DFT results

## HfS3 in P21/m, Cr substituting for S (site 2 of 3), 1 in 24
HSE06 hybrid DFT results
calculated energy gap between occupied and unoccupied states: 0.000 eV
net spin magnetic moment per cell: 4 Bohr magnetons
maximum atom-resolved spin moment: 3.729 Bohr magnetons

## BaMgF4 in Cmc21, Cu substituting for Mg, 1 in 4
vdW-DF-C09 results
remark: doubtful: it includes the strain energy of another functional's geometry
substitution energy: 6.50 eV

## Ge3Se2Te in P21/m, (010) surface, 10.1 Å film
WC results
VBM depth below vacuum: 4.70 eV

## orthorhombic gallium(III) sulfide (Ga2S3) in Cmc21, No. 36, ultrathin sheet, 2L
r2SCAN+D3(BJ) results
remark: doubtful
electron effective mass m*: 0.43 m_0

## triclinic Ge3SSeTe in P1, No. 1, neutral Vac_{Te} defect (site 2 of 2), supercell of 36 atoms
MS-PBEl results
calculated max. energy gap near EF: 0.273 eV
calculated energy gap between occupied and unoccupied states: 0.273 eV

## tetragonal Ga6Y in P4/nbm, No. 125, neutral Ga_{i} defect, Ga-rich environment, 28 atoms per supercell
r2SCAN meta-GGA results
remark: doubtful
defect formation energy: 0.95 eV

## Nb2WS4Se2, P substituting for Se in a sheet, 1 in 8
HSEsol results
density of states within about 0.4 eV of the Fermi energy: 0.350 states/eV per atom

## trigonal HfSTe in P3m1, No. 156, ultrathin sheet, 2L
DFT-LDA results
remark: doubtful
vacuum work function: 4.89 eV

## monoclinic Ga5MgPt4 in Cm, No. 8
HSE12s+SOC results
remark: doubtful: it includes the strain energy of another functional's geometry
energy relative to the composition-weighted average of Pt2Mg3 and Pt2Ga3 in their P-3m1 forms: -37.35 meV per atom

## SrZnC2N4 in P21/m, O substituting for N (site 2 of 3), 1 in 16
DFT (PBEsol) results
net spin magnetic moment per cell: 1 Bohr magnetons
maximum atom-resolved spin moment: 0.183 Bohr magnetons

## cubic barium iron niobate (Ba2FeNbO6) in Fm-3m, No. 225, neutral Vac_{Fe} defect, 40-atom supercell, referenced to the pure elements
DFT-LDA results
remark: not the ground state; doubtful: it includes the strain energy of another functional's geometry
defect formation energy: 5.08 eV

## orthorhombic SnTl2Te5 in Fmmm, No. 69
HSE06 hybrid DFT results
calculated max. energy gap near EF: 0.447 eV
calculated energy gap between occupied and unoccupied states: 0.447 eV
expt.: SnTl2Te5 (phase not stated): band gap 0.25 eV (Seebeck curve shape)